Relaxed structures from a DFT study of interstitial H near the interface of pseudomorphic Ge on Si(001)

They can include metastable forms and reference structures, such as a clean host or a free molecule. Learned potentials proposed many of the starting structures, and made any amorphous part.

A periodic cell (Ge120HSi120, net moment 1 μB), relaxed in r2SCAN:
241
Lattice="12.174 0 0 0 12.174 0 0 0 33.8162" pbc="T T T"
Ge 7.914 0.608 0.713
Ge 11.566 1.826 0.714
Ge 3.044 3.044 0.713
Ge 6.696 4.261 0.713
Ge 10.348 5.478 0.712
Ge 1.827 6.696 0.714
Ge 5.479 7.913 0.713
Ge 9.131 9.13 0.713
Ge 0.61 10.348 0.714
Ge 4.262 11.565 0.714
Ge 12.171 -0.001 2.175
Ge 3.648 1.217 2.174
Ge 7.301 2.433 2.174
Ge 10.954 3.651 2.175
Ge 2.432 4.869 2.176
Ge 6.084 6.086 2.175
Ge 9.735 7.302 2.173
Ge 1.214 8.521 2.175
Ge 4.867 9.738 2.175
Ge 8.519 10.955 2.175
Ge 1.822 0.607 3.63
Ge 5.473 1.827 3.628
Ge 9.126 3.042 3.628
Ge 0.605 4.26 3.63
Ge 4.257 5.478 3.631
Ge 7.908 6.694 3.629
Ge 11.56 7.909 3.627
Ge 3.04 9.129 3.63
Ge 6.692 10.347 3.629
Ge 10.344 11.563 3.629
Ge 6.076 -0.001 5.083
Ge 9.732 1.215 5.086
Ge 1.21 2.432 5.088
Ge 4.863 3.651 5.088
Ge 8.514 4.867 5.086
Ge 12.167 6.084 5.088
Ge 3.645 7.302 5.088
Ge 7.296 8.519 5.087
Ge 10.947 9.733 5.083
Ge 2.428 10.954 5.087
Ge 7.901 0.61 6.537
Ge 11.557 1.823 6.543
Ge 3.036 3.041 6.544
Ge 6.689 4.259 6.545
Ge 10.339 5.475 6.542
Ge 1.818 6.693 6.545
Ge 5.47 7.911 6.545
Ge 9.121 9.128 6.543
Ge 0.598 10.339 6.537
Ge 4.253 11.563 6.544
Ge 3.643 1.214 8.002
Ge 7.296 2.432 8.002
Ge 10.944 3.648 8.002
Ge 2.424 4.865 8.003
Ge 6.077 6.085 8.004
Ge 9.727 7.3 8
Ge 1.204 8.518 8.003
Ge 4.858 9.736 8.004
Ge 8.501 10.957 7.993
Ge 12.157 12.162 7.994
Ge 1.81 0.592 9.445
Ge 10.322 11.57 9.446
Ge 5.47 1.822 9.46
Ge 9.12 3.04 9.463
Ge 0.595 4.257 9.457
Ge 4.251 5.471 9.459
Ge 7.902 6.692 9.461
Ge 11.55 7.91 9.457
Ge 3.03 9.127 9.459
Ge 6.683 10.346 9.46
Ge 9.725 1.213 10.922
Ge 1.192 2.412 10.896
Ge 4.86 3.646 10.918
Ge 8.51 4.867 10.921
Ge 12.158 6.083 10.916
Ge 3.635 7.297 10.913
Ge 7.293 8.52 10.918
Ge 10.919 9.742 10.898
Ge 2.422 10.953 10.918
Ge 6.075 12.171 10.921
Ge 3.02 3.006 12.342
Ge 0.565 10.363 12.342
Ge 7.9 0.605 12.383
Ge 11.553 1.821 12.378
Ge 6.686 4.256 12.381
Ge 10.335 5.477 12.382
Ge 1.811 6.689 12.372
Ge 5.462 7.908 12.367
Ge 9.114 9.129 12.381
Ge 4.25 11.563 12.38
Ge 3.645 1.214 13.842
Ge 7.295 2.432 13.843
Ge 10.939 3.646 13.838
Ge 2.391 4.82 13.791
Ge 6.077 6.091 13.831
Ge 9.718 7.302 13.842
Ge 1.153 8.534 13.789
Ge 4.868 9.731 13.831
Ge 8.51 10.954 13.845
Ge 12.164 12.171 13.84
Ge 4.235 5.391 15.219
Ge 2.972 9.187 15.217
Ge 1.821 0.604 15.299
Ge 5.471 1.826 15.302
Ge 9.119 3.038 15.301
Ge 0.591 4.248 15.296
Ge 7.895 6.687 15.304
Ge 11.547 7.913 15.298
Ge 6.682 10.35 15.305
Ge 10.341 11.564 15.301
Ge 3.29 7.186 16.471
Ge 6.096 0.007 16.77
Ge 9.74 1.218 16.768
Ge 1.211 2.429 16.763
Ge 4.86 3.649 16.777
Ge 8.503 4.861 16.766
Ge 12.124 6.069 16.755
Ge 7.375 8.546 16.761
Ge 10.983 9.75 16.766
Ge 2.447 10.962 16.775
H 4.591 7.617 17.447
Si 7.921 0.612 18.179
Si 11.565 1.826 18.174
Si 3.035 3.036 18.172
Si 6.691 4.258 18.175
Si 10.317 5.469 18.18
Si 1.754 6.67 18.183
Si 9.172 9.146 18.184
Si 0.626 10.357 18.173
Si 4.278 11.57 18.174
Si 5.787 8.014 18.424
Si 0.01 0.004 19.533
Si 3.661 1.218 19.533
Si 7.311 2.437 19.535
Si 10.961 3.652 19.532
Si 2.447 4.865 19.528
Si 9.75 7.306 19.536
Si 1.231 8.532 19.528
Si 8.534 10.965 19.536
Si 6.145 6.051 19.599
Si 4.897 9.801 19.598
Si 1.836 0.61 20.895
Si 5.487 1.83 20.897
Si 9.14 3.046 20.899
Si 0.618 4.264 20.892
Si 4.267 5.481 20.9
Si 7.957 6.69 20.934
Si 11.582 7.913 20.894
Si 3.053 9.131 20.9
Si 6.729 10.38 20.933
Si 10.36 11.571 20.897
Si 6.109 0.026 22.285
Si 9.751 1.223 22.26
Si 1.23 2.439 22.254
Si 4.882 3.655 22.259
Si 8.557 4.862 22.285
Si 0.016 6.089 22.257
Si 3.667 7.308 22.261
Si 7.32 8.528 22.268
Si 10.969 9.741 22.254
Si 2.445 10.96 22.258
Si 7.934 0.626 23.636
Si 11.579 1.831 23.617
Si 3.055 3.046 23.617
Si 6.711 4.264 23.622
Si 10.377 5.476 23.634
Si 1.84 6.698 23.618
Si 5.493 7.918 23.623
Si 9.146 9.134 23.624
Si 0.62 10.35 23.617
Si 4.273 11.571 23.621
Si 0.011 0.003 24.977
Si 3.661 1.221 24.978
Si 7.321 2.447 24.989
Si 10.979 3.652 24.988
Si 2.448 4.871 24.978
Si 6.1 6.09 24.978
Si 9.754 7.307 24.981
Si 1.228 8.524 24.977
Si 4.88 9.743 24.979
Si 8.535 10.961 24.981
Si 1.836 0.611 26.338
Si 5.489 1.829 26.337
Si 9.146 3.052 26.344
Si 0.627 4.261 26.344
Si 4.273 5.48 26.337
Si 7.925 6.699 26.337
Si 11.578 7.916 26.34
Si 3.053 9.133 26.337
Si 6.707 10.351 26.336
Si 10.36 11.57 26.339
Si 6.095 0.002 27.696
Si 9.749 1.221 27.699
Si 1.229 2.435 27.701
Si 4.879 3.654 27.698
Si 8.533 4.876 27.702
Si 0.011 6.089 27.698
Si 3.661 7.306 27.696
Si 7.313 8.524 27.696
Si 10.966 9.742 27.698
Si 2.443 10.958 27.696
Si 7.921 0.611 29.055
Si 11.574 1.829 29.057
Si 3.054 3.044 29.058
Si 6.704 4.263 29.056
Si 10.358 5.483 29.058
Si 1.835 6.698 29.056
Si 5.486 7.915 29.055
Si 9.139 9.133 29.055
Si 0.617 10.35 29.056
Si 4.269 11.567 29.055
Si 0.006 0.001 30.416
Si 3.659 1.217 30.416
Si 7.31 2.436 30.414
Si 10.962 3.654 30.415
Si 2.441 4.87 30.415
Si 6.092 6.088 30.414
Si 9.746 7.308 30.416
Si 1.223 8.523 30.415
Si 4.875 9.74 30.414
Si 8.527 10.958 30.414
Si 1.831 0.61 31.775
Si 5.484 1.826 31.775
Si 9.135 3.044 31.774
Si 0.613 4.262 31.775
Si 4.266 5.479 31.774
Si 7.918 6.697 31.773
Si 11.571 7.915 31.775
Si 3.048 9.132 31.774
Si 6.7 10.349 31.773
Si 10.352 11.567 31.774
Si 6.089 0 33.128
Si 9.741 1.218 33.128
Si 1.219 2.435 33.128
Si 4.871 3.652 33.128
Si 8.523 4.87 33.127
Si 0.002 6.088 33.129
Si 3.654 7.304 33.128
Si 7.306 8.522 33.128
Si 10.959 9.74 33.129
Si 2.437 10.956 33.129

A periodic cell (Ge120HSi120, charge +1), relaxed in r2SCAN:
241
Lattice="12.174 0 0 0 12.174 0 0 0 33.8162" pbc="T T T"
Ge 7.913 0.609 0.717
Ge 11.565 1.827 0.717
Ge 3.043 3.044 0.717
Ge 6.696 4.261 0.717
Ge 10.347 5.479 0.717
Ge 1.826 6.697 0.717
Ge 5.478 7.914 0.717
Ge 9.13 9.131 0.717
Ge 0.609 10.349 0.716
Ge 4.261 11.566 0.717
Ge 0.002 0.001 2.178
Ge 3.654 1.219 2.178
Ge 7.307 2.435 2.177
Ge 10.958 3.653 2.178
Ge 2.437 4.871 2.178
Ge 6.089 6.088 2.178
Ge 9.741 7.306 2.179
Ge 1.22 8.524 2.177
Ge 4.872 9.74 2.178
Ge 8.523 10.958 2.178
Ge 1.828 0.61 3.632
Ge 5.482 1.826 3.631
Ge 9.133 3.045 3.632
Ge 0.611 4.263 3.631
Ge 4.263 5.479 3.632
Ge 7.915 6.697 3.633
Ge 11.568 7.916 3.631
Ge 3.046 9.132 3.632
Ge 6.698 10.349 3.633
Ge 10.35 11.567 3.632
Ge 6.09 0.001 5.09
Ge 9.743 1.22 5.089
Ge 1.221 2.437 5.089
Ge 4.875 3.653 5.087
Ge 8.526 4.871 5.09
Ge 0.006 6.091 5.087
Ge 3.657 7.306 5.089
Ge 7.309 8.523 5.09
Ge 10.96 9.742 5.09
Ge 2.44 10.959 5.089
Ge 7.917 0.611 6.545
Ge 11.569 1.829 6.546
Ge 3.051 3.043 6.541
Ge 6.7 4.262 6.546
Ge 10.354 5.484 6.541
Ge 1.832 6.697 6.545
Ge 5.483 7.915 6.546
Ge 9.135 9.133 6.547
Ge 0.614 10.351 6.545
Ge 4.265 11.567 6.547
Ge 0.008 0.004 8.003
Ge 3.656 1.22 8.004
Ge 7.309 2.436 8.004
Ge 10.965 3.661 7.998
Ge 2.447 4.87 7.998
Ge 6.093 6.089 8.003
Ge 9.747 7.306 8.004
Ge 1.225 8.525 8.001
Ge 4.875 9.741 8.004
Ge 8.528 10.961 8.003
Ge 1.832 0.613 9.464
Ge 5.482 1.829 9.461
Ge 9.137 3.055 9.451
Ge 0.624 4.257 9.452
Ge 4.269 5.479 9.46
Ge 7.921 6.697 9.459
Ge 11.575 7.915 9.458
Ge 3.049 9.134 9.46
Ge 6.701 10.354 9.459
Ge 10.356 11.57 9.458
Ge 6.09 0.003 10.92
Ge 9.757 1.234 10.904
Ge 1.225 2.439 10.923
Ge 4.875 3.655 10.921
Ge 8.525 4.872 10.921
Ge 0.024 6.086 10.905
Ge 3.655 7.305 10.916
Ge 7.315 8.527 10.912
Ge 10.97 9.744 10.915
Ge 2.441 10.959 10.921
Ge 7.925 0.642 12.35
Ge 11.572 1.83 12.38
Ge 3.051 3.046 12.382
Ge 6.699 4.261 12.383
Ge 10.377 5.461 12.351
Ge 1.837 6.696 12.38
Ge 5.487 7.917 12.364
Ge 9.141 9.136 12.367
Ge 0.616 10.351 12.381
Ge 4.263 11.571 12.382
Ge 0.013 0.006 13.838
Ge 3.655 1.22 13.843
Ge 7.308 2.438 13.845
Ge 10.963 3.654 13.843
Ge 2.44 4.871 13.843
Ge 6.077 6.096 13.83
Ge 9.796 7.299 13.794
Ge 1.233 8.525 13.837
Ge 4.869 9.73 13.829
Ge 8.563 10.999 13.794
Ge 7.972 6.63 15.225
Ge 6.705 10.438 15.225
Ge 1.831 0.618 15.301
Ge 5.479 1.825 15.301
Ge 9.133 3.046 15.301
Ge 0.613 4.258 15.301
Ge 4.268 5.467 15.306
Ge 11.584 7.911 15.298
Ge 3.049 9.145 15.306
Ge 10.361 11.582 15.296
Ge 7.675 8.646 16.487
Ge 6.091 0.01 16.783
Ge 9.744 1.224 16.768
Ge 1.213 2.435 16.771
Ge 4.858 3.641 16.772
Ge 8.515 4.861 16.782
Ge 12.148 6.074 16.764
Ge 3.57 7.277 16.753
Ge 10.996 9.755 16.751
Ge 2.436 10.967 16.766
H 6.331 8.192 17.371
Si 7.919 0.619 18.175
Si 11.564 1.827 18.177
Si 3.034 3.039 18.179
Si 6.68 4.251 18.17
Si 10.338 5.468 18.179
Si 1.774 6.677 18.191
Si 9.202 9.156 18.215
Si 0.624 10.356 18.183
Si 4.254 11.57 18.171
Si 5.204 7.822 18.379
Si 12.168 0.002 19.537
Si 3.647 1.217 19.538
Si 7.3 2.436 19.539
Si 10.95 3.646 19.538
Si 2.42 4.859 19.54
Si 9.735 7.287 19.541
Si 1.2 8.52 19.539
Si 8.512 10.973 19.54
Si 6.078 6.029 19.591
Si 4.83 9.782 19.59
Si 1.819 0.608 20.9
Si 5.472 1.824 20.898
Si 9.125 3.042 20.9
Si 0.597 4.256 20.904
Si 4.229 5.455 20.93
Si 7.909 6.7 20.912
Si 11.554 7.912 20.908
Si 3.006 9.13 20.93
Si 6.697 10.345 20.911
Si 10.344 11.566 20.903
Si 6.08 0.001 22.264
Si 9.731 1.217 22.263
Si 1.209 2.431 22.264
Si 4.858 3.634 22.278
Si 8.517 4.865 22.264
Si 12.166 6.084 22.263
Si 3.64 7.301 22.274
Si 7.296 8.52 22.273
Si 10.945 9.739 22.265
Si 2.414 10.965 22.277
Si 7.907 0.608 23.623
Si 11.557 1.823 23.623
Si 3.03 3.034 23.631
Si 6.689 4.259 23.624
Si 10.341 5.477 23.624
Si 1.813 6.692 23.629
Si 5.469 7.911 23.628
Si 9.124 9.13 23.628
Si 0.592 10.348 23.632
Si 4.254 11.563 23.624
Si 12.162 0.001 24.988
Si 3.645 1.212 24.988
Si 7.299 2.433 24.983
Si 10.95 3.65 24.983
Si 2.427 4.866 24.986
Si 6.081 6.084 24.985
Si 9.733 7.302 24.984
Si 1.208 8.521 24.986
Si 4.862 9.739 24.985
Si 8.514 10.957 24.985
Si 1.818 0.605 26.345
Si 5.473 1.825 26.343
Si 9.125 3.042 26.342
Si 0.601 4.258 26.344
Si 4.254 5.476 26.343
Si 7.907 6.694 26.343
Si 11.558 7.911 26.345
Si 3.036 9.129 26.343
Si 6.689 10.347 26.343
Si 10.339 11.565 26.346
Si 6.082 -0.001 27.702
Si 9.733 1.218 27.704
Si 1.212 2.433 27.702
Si 4.865 3.651 27.702
Si 8.517 4.868 27.701
Si 12.169 6.085 27.703
Si 3.647 7.303 27.701
Si 7.299 8.521 27.701
Si 10.95 9.738 27.703
Si 2.429 10.954 27.704
Si 7.908 0.608 29.061
Si 11.561 1.825 29.061
Si 3.039 3.043 29.06
Si 6.691 4.26 29.06
Si 10.343 5.477 29.061
Si 1.822 6.695 29.06
Si 5.474 7.912 29.06
Si 9.125 9.129 29.061
Si 0.603 10.346 29.061
Si 4.256 11.565 29.06
Si 12.171 -0.001 30.419
Si 3.649 1.217 30.419
Si 7.301 2.435 30.419
Si 10.954 3.652 30.419
Si 2.432 4.869 30.419
Si 6.084 6.087 30.419
Si 9.736 7.304 30.419
Si 1.214 8.521 30.419
Si 4.867 9.739 30.419
Si 8.519 10.956 30.419
Si 1.824 0.609 31.778
Si 5.476 1.826 31.779
Si 9.128 3.043 31.779
Si 0.606 4.261 31.778
Si 4.259 5.478 31.778
Si 7.91 6.695 31.778
Si 11.563 7.912 31.778
Si 3.041 9.13 31.778
Si 6.693 10.348 31.778
Si 10.345 11.565 31.778
Si 6.086 0 33.132
Si 9.739 1.217 33.132
Si 1.217 2.435 33.132
Si 4.869 3.653 33.132
Si 8.521 4.87 33.132
Si -0.001 6.087 33.132
Si 3.652 7.305 33.132
Si 7.304 8.522 33.132
Si 10.956 9.739 33.132
Si 2.434 10.957 33.132

A periodic cell (Ge120HSi120, charge +1), relaxed in r2SCAN:
241
Lattice="12.174 0 0 0 12.174 0 0 0 33.8162" pbc="T T T"
Ge 7.912 0.61 0.716
Ge 11.565 1.827 0.716
Ge 3.042 3.045 0.716
Ge 6.695 4.262 0.716
Ge 10.347 5.479 0.716
Ge 1.825 6.697 0.716
Ge 5.477 7.915 0.716
Ge 9.13 9.132 0.716
Ge 0.608 10.349 0.717
Ge 4.26 11.566 0.717
Ge -0.001 0.001 2.177
Ge 3.649 1.22 2.176
Ge 7.303 2.437 2.176
Ge 10.956 3.654 2.176
Ge 2.434 4.872 2.177
Ge 6.086 6.089 2.176
Ge 9.739 7.307 2.176
Ge 1.217 8.523 2.177
Ge 4.869 9.741 2.178
Ge 8.521 10.958 2.177
Ge 1.824 0.612 3.632
Ge 5.475 1.831 3.628
Ge 9.129 3.046 3.63
Ge 0.607 4.264 3.63
Ge 4.259 5.482 3.63
Ge 7.912 6.7 3.629
Ge 11.564 7.915 3.631
Ge 3.042 9.134 3.632
Ge 6.694 10.351 3.631
Ge 10.346 11.568 3.631
Ge 6.082 0.006 5.085
Ge 9.736 1.221 5.088
Ge 1.215 2.439 5.087
Ge 4.868 3.657 5.087
Ge 8.523 4.875 5.085
Ge 12.172 6.09 5.089
Ge 3.651 7.308 5.089
Ge 7.303 8.525 5.088
Ge 10.955 9.742 5.088
Ge 2.433 10.96 5.09
Ge 7.906 0.617 6.54
Ge 11.562 1.833 6.543
Ge 3.041 3.05 6.542
Ge 6.696 4.271 6.539
Ge 10.346 5.481 6.545
Ge 1.825 6.7 6.545
Ge 5.476 7.919 6.545
Ge 9.13 9.134 6.544
Ge 0.605 10.354 6.544
Ge 4.259 11.572 6.545
Ge 12.169 0.007 8
Ge 3.65 1.226 8
Ge 7.307 2.449 7.995
Ge 10.954 3.657 8.005
Ge 2.432 4.874 8.002
Ge 6.087 6.094 8.002
Ge 9.737 7.307 8.003
Ge 1.212 8.526 8.001
Ge 4.869 9.746 8.002
Ge 8.511 10.963 7.993
Ge 5.479 1.849 9.447
Ge 10.332 11.582 9.446
Ge 1.822 0.621 9.455
Ge 9.128 3.051 9.463
Ge 0.607 4.266 9.461
Ge 4.261 5.481 9.456
Ge 7.911 6.7 9.461
Ge 11.563 7.916 9.46
Ge 3.039 9.141 9.454
Ge 6.694 10.352 9.461
Ge 6.103 0.028 10.896
Ge 9.736 1.224 10.922
Ge 1.215 2.441 10.922
Ge 4.869 3.663 10.922
Ge 8.521 4.876 10.923
Ge 12.168 6.089 10.922
Ge 3.649 7.312 10.906
Ge 7.305 8.525 10.923
Ge 10.926 9.751 10.894
Ge 2.43 10.967 10.91
Ge 0.57 10.388 12.337
Ge 4.266 11.618 12.337
Ge 7.913 0.614 12.383
Ge 11.561 1.838 12.379
Ge 3.041 3.057 12.378
Ge 6.696 4.265 12.382
Ge 10.346 5.482 12.384
Ge 1.833 6.697 12.368
Ge 5.471 7.905 12.369
Ge 9.128 9.133 12.385
Ge 12.16 0.012 13.842
Ge 3.652 1.234 13.842
Ge 7.307 2.439 13.845
Ge 10.948 3.656 13.844
Ge 2.416 4.875 13.846
Ge 6.103 6.097 13.845
Ge 9.741 7.306 13.845
Ge 1.134 8.533 13.77
Ge 4.929 9.794 13.771
Ge 8.521 10.959 13.844
Ge 2.93 9.468 15.05
Ge 1.811 0.646 15.293
Ge 5.489 1.802 15.299
Ge 9.131 3.04 15.307
Ge 0.597 4.263 15.305
Ge 4.289 5.397 15.277
Ge 7.925 6.685 15.309
Ge 11.557 7.921 15.317
Ge 6.703 10.345 15.315
Ge 10.342 11.571 15.305
H 3.351 8.175 15.959
Ge 9.739 1.218 16.774
Ge 1.209 2.452 16.78
Ge 4.887 3.604 16.788
Ge 8.527 4.861 16.776
Ge 12.167 6.084 16.766
Ge 7.315 8.51 16.764
Ge 10.946 9.747 16.771
Ge 2.412 11.021 16.809
Ge 6.098 12.166 16.776
Ge 3.756 6.993 17
Si 7.919 0.604 18.183
Si 11.563 1.821 18.182
Si 3.043 3.028 18.185
Si 6.708 4.249 18.186
Si 10.348 5.475 18.183
Si 1.774 6.651 18.243
Si 5.546 7.908 18.242
Si 9.129 9.128 18.183
Si 0.592 10.338 18.184
Si 4.279 11.562 18.184
Si 3.653 1.206 19.546
Si 7.309 2.425 19.544
Si 10.957 3.646 19.54
Si 9.742 7.3 19.538
Si 8.523 10.952 19.539
Si 0 12.17 19.541
Si 2.432 4.829 19.575
Si 6.114 6.056 19.574
Si 1.22 8.526 19.552
Si 4.866 9.738 19.553
Si 1.826 0.598 20.904
Si 5.481 1.819 20.903
Si 9.134 3.036 20.904
Si 0.598 4.239 20.922
Si 4.265 5.468 20.915
Si 7.934 6.685 20.922
Si 11.564 7.908 20.904
Si 3.045 9.123 20.914
Si 6.701 10.344 20.905
Si 10.348 11.558 20.902
Si 9.742 1.21 22.264
Si 1.217 2.417 22.274
Si 4.873 3.64 22.27
Si 8.533 4.856 22.274
Si 0.001 6.081 22.266
Si 3.655 7.296 22.27
Si 7.307 8.517 22.266
Si 10.957 9.734 22.264
Si 2.435 10.951 22.268
Si 6.088 12.169 22.265
Si 7.915 0.603 23.623
Si 11.564 1.814 23.63
Si 3.044 3.035 23.627
Si 6.7 4.254 23.627
Si 10.354 5.471 23.631
Si 1.827 6.689 23.626
Si 5.481 7.908 23.625
Si 9.132 9.126 23.625
Si 0.609 10.341 23.625
Si 4.263 11.56 23.625
Si 3.654 1.21 24.986
Si 7.307 2.428 24.985
Si 10.961 3.644 24.987
Si 2.436 4.863 24.984
Si 6.089 6.081 24.984
Si 9.74 7.3 24.984
Si 1.218 8.516 24.984
Si 4.871 9.734 24.984
Si 8.523 10.952 24.984
Si 0 12.165 24.988
Si 1.827 0.603 26.344
Si 5.48 1.821 26.343
Si 9.132 3.039 26.343
Si 0.611 4.255 26.345
Si 4.262 5.474 26.342
Si 7.914 6.692 26.343
Si 11.566 7.909 26.343
Si 3.044 9.126 26.342
Si 6.697 10.344 26.342
Si 10.348 11.559 26.345
Si 9.74 1.213 27.702
Si 1.22 2.43 27.703
Si 4.871 3.648 27.701
Si 8.523 4.866 27.701
Si 0.001 6.083 27.701
Si 3.653 7.3 27.701
Si 7.305 8.518 27.701
Si 10.957 9.734 27.703
Si 2.436 10.952 27.702
Si 6.088 12.17 27.702
Si 7.914 0.606 29.06
Si 11.566 1.823 29.06
Si 3.045 3.041 29.06
Si 6.696 4.258 29.059
Si 10.348 5.476 29.06
Si 1.827 6.693 29.059
Si 5.479 7.911 29.059
Si 9.13 9.127 29.06
Si 0.609 10.345 29.06
Si 4.261 11.562 29.06
Si 3.653 1.215 30.419
Si 7.305 2.433 30.418
Si 10.957 3.65 30.418
Si 2.435 4.868 30.418
Si 6.087 6.085 30.418
Si 9.739 7.302 30.419
Si 1.218 8.52 30.418
Si 4.87 9.737 30.418
Si 8.522 10.954 30.419
Si 0.001 12.172 30.419
Si 1.826 0.608 31.778
Si 5.478 1.825 31.778
Si 9.13 3.043 31.777
Si 0.608 4.26 31.777
Si 4.261 5.478 31.777
Si 7.913 6.695 31.777
Si 11.565 7.912 31.777
Si 3.043 9.13 31.777
Si 6.696 10.347 31.778
Si 10.348 11.565 31.777
Si 6.087 0 33.132
Si 9.739 1.217 33.131
Si 1.217 2.435 33.131
Si 4.869 3.652 33.131
Si 8.521 4.869 33.131
Si 0 6.087 33.131
Si 3.652 7.304 33.131
Si 7.304 8.522 33.131
Si 10.957 9.739 33.131
Si 2.435 10.956 33.132
